Simulation summary

We ran PBE0 on In3Al2Sb3As2 (space group Cm, No. 8) (at 1.5 GPa) and found that its calculated energy gap is 1.55 eV.
When double perovskite Ba2UZnO6 (+3% biaxial strain in the (001) plane) is calculated with DFT (r2SCAN), the theoretical density is 7.337 g/cm³, the average nearest-neighbour interatomic distance is 2.237 angstrom, the shortest Zn nearest-neighbour distance is 1.995 angstrom, the maximum distance from Zn to its first-shell neighbors is 2.237 angstrom and the out-of-plane strain ε⊥ for the (001) orientation is -2.909 %.
We ran DFT (PBEsol) on Sc3Hf2NbIr6 (space group Cmmm) and found that its enthalpy of formation is -0.86 eV/atom.
We ran r2SCAN+D3(BJ) on RuBi4Br2 (space group I4/m, No. 87) (remark: doubtful: the cell's symmetry or starting geometry may have kept it from a lower structure) and found that its electron band mass is 0.60 m0.
We ran hybrid DFT (HSE06) on stannite Cu2ZnGeS4 (space group I-42m) (+3% shear strain between [001] and [100]) and found that its photon energy at which the absorption coefficient reaches 10 μm⁻¹ is 2.526 eV, its R(589 nm) is 24.77 %, its n(589 nm) is 2.969, its optical constant k at λ = 589 nm is 0.184, its n(193 nm) is 2.602 and its optical constant k at λ = 193 nm is 1.439. In experiments on unstrained Cu2ZnGeS4 (phase not stated), the refractive index is 2.65 (at 886 nm, at photon energy 1.4 eV).
When Fe4Pt4Ni (space group I4/mmm, No. 139) is calculated with r2SCAN-L, the total magnetic moment per atom is 1.52 μB per atom.
When Cs2AuH5 (space group I4mm) is calculated with MS2, the V/N is 23.0 Å^3/atom.
When MnFeCo4Ga2 (space group R-3m, No. 166) (R-3m order with 100% unlike pairs) is calculated with DFT (r2SCAN), the V/N is 11.4 Å^3/atom.
We ran DFT (r2SCAN) on WMo2Al8 (space group C2/m, No. 12) and found that its V/N is 14.9 Å^3/atom.
When filled skutterudite CaRu4Sb12 is calculated with DFT-LDA, the calculated energy gap is 0.00 eV.
When Ca2MgAg4Ga3 (space group P-4m2, No. 115) is calculated with r2SCAN+SOC, the density of states within about 0.2 eV of the Fermi energy is 0.446 states/eV per atom.
We ran DFT (PBEsol) on MnAl2Ga (space group P63/mmc, No. 194) (spins up-up-down-down) and found that its density of states within about 0.4 eV of the Fermi energy is 0.779 states/eV per atom, its largest atomic spin magnetic moment is 1.186 Bohr magnetons and its ΔE vs. the calculation with initially parallel spins is 9.632 meV per Mn atom.
We ran SevenNet-l3i5 (machine-learned potential) on Pb2ZrO4 (space group I4/mmm, No. 139) and found that its V/N is 16.3 Å^3/atom.
When MnSn2TaO8 (space group Cmmm) is calculated with DFT (r2SCAN), the V/N is 11.6 Å^3/atom.
When Mg4Ge3Se5Te2 (space group R3m) (-2% biaxial strain in the (0001) plane) is calculated with MACE-MPA-0 (machine-learned potential), the strain energy per atom is 5.784 meV atom⁻¹ and the direction-averaged in-plane stress σip (positive for tension) is -2.008 GPa.
When ordered AlAs0.75Sb0.25 (space group R3m, No. 160) (-2% uniaxial strain along [0001]) is calculated with N12, the electron band mass is 0.33 m0.